DFT results

compound, symmetry, case, method, result
Co, P63/mmc, "Os on Co's site at the basal ⟨a⟩ edge dislocation, Burgers vector 1/3⟨11-20⟩, line along ⟨1-100⟩, glide plane (0001), one defect per 8.7 Å of line", RPBE, "shortest interatomic distance to Os in the bulk crystal 2.53 Å; Lowdin charge of Os, bulk -0.16 e; Hirshfeld moment on the Os atom in the bulk crystal 0.10 μB"
Al, "Fm-3m, No. 225", osmium on the aluminum sublattice at the γus configuration for (111) slip by 1/6[11-2], DFT-r2SCAN, nearest-neighbour distance of Os at the site closest to the fault plane 2.654 Å; shortest interatomic distance to Os at a site far from the fault 2.737 Å; ΔV_rel at a site remote from the fault plane -7.6 Å^3